Simulation summary

r2SCAN+rVV10 run on clean W(110), reaction Ru(C6H6)(chd) → C12H13Ru* + H* (by C-H scission; Ru(C6H6)(chd) = (benzene)(1,3-cyclohexadiene)ruthenium), surface cell area 1.13 nm² finished: dTS(C–H) of the bond cleaved in the reaction = 1.51 Å, lower bound on the imaginary frequency of the transition state = 904 cm^-1, ZPE correction to ETS (reference: separated reactants) = -0.43 eV
LDA on r2SCAN+rVV10 geometries run on free-standing (011) slab of polar orthorhombic (Pca21) HfO2 with 8 cation layers, P along c, adsorption of 2 OH⁻ on the P+ surface and 2 H⁺ on the P− surface per 37 Å² (remark: not checked against measurements; includes the effect of the field from its faces' net charge; it may have no barrier to the lower form; rough, as the bare film leaves this phase; only metastable) finished: E_ads per charge pair put on the faces of the bare film by taking up H2O (negative if favourable) = -1.285 eV
hybrid DFT (HSE06) run on β-N4Si3, substitutional Fe on the Si site (Fe_Si), charge +1, spin 5/2, about Cs symmetry, nucleus: Si with 4 N at 1.72 to 1.76 Å, 3.17 Å from the atom with the most spin (remark: a state with opposed spins is lower; not HSE06's ground state; the isotropic part lacks core polarization) finished: ²⁹Si Fermi contact term = 4.30 MHz, ²⁹Si anisotropic HFCC A_aniso (A∥ = A_iso + 2A_aniso) = -0.45 MHz
HSE06 on r2SCAN+rVV10 geometries run on monoclinic (P21/c) HfO2 with Sc on 6.25% of the cation sites and compensating vacancies on 1.56% of the O sites, clamped to the polar phase's (111) plane at 0% biaxial strain, in its own lowest orientation, one quasi-random Hf30Sc2O63 cell (remark: not checked against measurements; the monoclinic phase is strongly distorted) finished: computed bandgap (counting any defect levels) = 5.4 eV